Simulation summary

Calculations on a Cr atom occupying a Sn lattice site in cassiterite (tin dioxide) (charge +2, spin 1, about C2v symmetry, nucleus: Cr with 6 O at 1.67 to 2.26 Å, part of the defect and with the most spin) with PBEsol on HSE06 geometries (remark: not checked against measurements) yield a chromium-53 nuclear quadrupole coupling constant (NQCC) of -31.5 MHz.
With r2SCAN ΔSCF on r2SCAN+rVV10 geometries, we obtain for a C atom (in C2H3O2; bonded to 2 O and C) of the adsorbed product of the step OH* + AcOH → OAc* + H2O on hydroxylated bixbyite In2O3(111) substrate with 3.4 × 10¹⁴ bridging OH groups/cm² (adsorption density 0.56 nm⁻²) (remark: the product may have lower forms; less sure, as electrons probably drifted into a level that the hole pulls down) a binding energy E_b of the carbon 1s level with respect to the vacuum level of the surface without adsorbates (calibrated to one measured line) of 293.00 eV.